crystal; symmetry; theory; result
Al2 Au1 Hf1; #123; r2SCAN meta-GGA; "average Hf Bader charge 1.21 e; average Au Bader charge -2.13 e; average Al Bader charge 0.46 e"
1T-Ta2CS2; P-3m1; r²SCAN+rVV10; "average Ta Bader charge 1.94 e; average C Bader charge -2.05 e; average S Bader charge -0.92 e"
C1 Te3 Y4; #65; r²SCAN+rVV10; "average Y Bader charge 1.69 e; average C Bader charge -2.44 e; average Te Bader charge -1.44 e"
Co2 Hf8 Mn1; #12; r2SCAN meta-GGA; "average Hf Bader charge 0.79 e; average Mn Bader charge -2.05 e; average Co Bader charge -2.12 e"
Sr2Ni5Zn5; Pmmm; r2SCAN meta-GGA; "average Sr Bader charge 1.31 e; average Ni Bader charge -0.43 e; average Zn Bader charge -0.10 e"
Au14 In1 Sn1; #123; r2SCAN meta-GGA; "average Au Bader charge -0.13 e; average In Bader charge 0.94 e; average Sn Bader charge 0.86 e"
LaMn2O5; Pbam; r²SCAN+U; "average La Bader charge 2.21 e; average Mn Bader charge 1.90 e; average O Bader charge -1.20 e"
Tl3Bi3TiSe8; R-3m; r²SCAN+rVV10; "average Tl Bader charge 0.58 e; average Bi Bader charge 1.15 e; average Ti Bader charge 1.76 e; average Se Bader charge -0.87 e"
Ir1 Rh3; #123; r2SCAN meta-GGA; "average Rh Bader charge 0.03 e; average Ir Bader charge -0.09 e"
Mo4 Nb1 W3; #47; r2SCAN meta-GGA; "average Nb Bader charge 0.73 e; average W Bader charge -0.13 e; average Mo Bader charge -0.09 e"
Ga4 Ti2 Zr1; #139; r2SCAN meta-GGA; "average Zr Bader charge 1.40 e; average Ti Bader charge 1.05 e; average Ga Bader charge -0.87 e"
Bi4 Ca1 Sr1; #6; r²SCAN+rVV10; "average Sr Bader charge 1.34 e; average Ca Bader charge 1.37 e; average Bi Bader charge -0.68 e"
Mg5 Ni1; #51; r2SCAN meta-GGA; "average Mg Bader charge 0.91 e; average Ni Bader charge -4.56 e"
Li5 O4 Sc1; #10; r2SCAN meta-GGA; "average Li Bader charge 0.87 e; average Sc Bader charge 2.03 e; average O Bader charge -1.60 e"
Cd1 H10 N4 O8 S2; #2; r²SCAN+rVV10; "average Cd Bader charge 1.39 e; average N Bader charge -0.80 e; average H Bader charge 0.50 e; average S Bader charge 4.06 e; average O Bader charge -1.42 e"
Ni3 Pd12 Zn1; #123; r2SCAN meta-GGA; "average Ni Bader charge 0.37 e; average Pd Bader charge -0.14 e; average Zn Bader charge 0.58 e"
Cu1 Ge12 P3 Si16; #1; r2SCAN meta-GGA; "average Cu Bader charge 0.04 e; average Ge Bader charge -0.14 e; average Si Bader charge 0.26 e; average P Bader charge -0.83 e"
Cl1 Mg2 N1; #166; r2SCAN meta-GGA; "average Mg Bader charge 1.70 e; average N Bader charge -2.45 e; average Cl Bader charge -0.96 e"
Ti3Nb2Mo3; Immm; r2SCAN meta-GGA; "average Ti Bader charge 1.06 e; average Nb Bader charge 0.04 e; average Mo Bader charge -1.09 e"
Ti6CrRh5; Cmmm; r2SCAN meta-GGA; "average Ti Bader charge 1.38 e; average Cr Bader charge -0.54 e; average Rh Bader charge -1.55 e"
Cu4 Ga2 Ti1 Zn1; #123; r2SCAN meta-GGA; "average Ti Bader charge 1.33 e; average Cu Bader charge -0.35 e; average Zn Bader charge 0.25 e; average Ga Bader charge -0.08 e"
Sc2W4Si5; Ibam; r2SCAN meta-GGA; "average Sc Bader charge 1.52 e; average W Bader charge 0.06 e; average Si Bader charge -0.65 e"
Br4 La1 Na1; #13; r²SCAN+rVV10; "average Na Bader charge 0.88 e; average La Bader charge 2.04 e; average Br Bader charge -0.73 e"
Fe2Co2Pt3; Cmmm; r2SCAN meta-GGA; "average Fe Bader charge 0.73 e; average Co Bader charge 0.38 e; average Pt Bader charge -0.74 e"